According to HISS, Ca2Pb4Se3S3 in P2/m has a calculated VBM–CBM gap of 1.72 eV.
According to evGW0@r2SCAN, NaRb<sub>2</sub>NF<sub>6</sub> in Fm-3m, No. 225 (in the Cs<sub>2</sub>NaNF<sub>6</sub> lattice) has a calculated VBM–CBM gap of 6.06 eV.
According to HSE06, Ba3Mg4Zn2Sb6 in P31m (-0.8% uniaxial strain along [11-20]) has a calculated VBM–CBM gap of 1.10 eV.
At the HSE06 level, BiCd<sub>2</sub>AcO<sub>6</sub> in R3, No. 146 shows a calculated VBM–CBM gap of 2.28 eV.
According to HSE06, In<sub>2</sub>MoNaF<sub>6</sub> in P4/mmm, No. 123 (ordered P4/mmm structure with 67% unlike-atom pairs) has a calculated VBM–CBM gap of 2.30 eV.
According to PBEsol+DMFT, PtCoSi in P4/nmm, No. 129 (ε_[001] = -0.75%, uniaxial) has a calculated VBM–CBM gap of 0.00 eV.
At the PBEsol level, In<sub>2</sub>Fe<sub>3</sub>B<sub>2</sub> in Cmmm, No. 65 (ferromagnetic) shows a calculated VBM–CBM gap of 0.00 eV.
At the PBEsol+DMFT level, Pt<sub>3</sub>MnO<sub>8</sub> in R-3m, No. 166 shows a calculated VBM–CBM gap of 1.41 eV.
According to HSE06, YCuS2 in C2/m has a calculated VBM–CBM gap of 2.55 eV.
According to optB86b-vdW, Zr<sub>3</sub>SiP in Cmcm, No. 63 has a calculated VBM–CBM gap of 0.00 eV.
According to SCAN+rVV10, AgS2TaO7 in Cmcm (+0.8% biaxial strain in the (100) plane) has a calculated VBM–CBM gap of 2.55 eV.
At the GW (G0W0@HSE06) level, GeH2Br2 in C2/c shows a calculated VBM–CBM gap of 7.20 eV.
According to HSE06+D3, C<sub>20</sub>H<sub>16</sub> in P-1, No. 2 (under 1.5 GPa pressure) has a calculated VBM–CBM gap of 3.70 eV.
At the HSE06 level, SiC in Imm2, No. 44 shows a calculated VBM–CBM gap of 0.00 eV. In the lab, SiC (4H, P63mc) shows a band gap of 3.26 eV (300 K).
At the HSE06 level, Al<sub>3</sub>Co in P6<sub>3</sub>/mmc, No. 194 (ε_[0001] = +2.25%, uniaxial) shows a calculated VBM–CBM gap of 0.00 eV.
According to SCAN, MoW6 in C2/m has a calculated VBM–CBM gap of 0.00 eV.
According to HSE06, Th3P4-type La<sub>3</sub>Te<sub>4</sub> (ε_[110] = -1%, uniaxial) has a calculated VBM–CBM gap of 0.00 eV.
According to rSCAN, AlNbTiC in P-3m1, No. 164 (ordered P-3m1 structure with 0% unlike-atom pairs) has a calculated VBM–CBM gap of 0.00 eV.
According to DD-PBE0, SeO2 in Aea2 has a calculated VBM–CBM gap of 3.15 eV.
At the HSE06 level, Al<sub>2</sub>MgSe<sub>4</sub> in Ama2, No. 40 shows a calculated VBM–CBM gap of 2.62 eV.
At the optB88-vdW level, ordered Al<sub>2</sub>CS<sub>0.5</sub>Se<sub>0.5</sub> in I-4, No. 82 shows a calculated VBM–CBM gap of 1.59 eV.
According to HSE06, GdCoPb5 in P4/mmm has a calculated VBM–CBM gap of 0.00 eV.
According to HLE17, BeCd<sub>3</sub>S<sub>2</sub>Te<sub>2</sub> in Pm, No. 6 ((001) in-plane biaxial strain of +0.75%) has a calculated VBM–CBM gap of 1.24 eV.
At the r2SCAN level, LaCr2Si2 in I4/mmm (-1.6% uniaxial strain along [110]) shows a calculated VBM–CBM gap of 0.00 eV.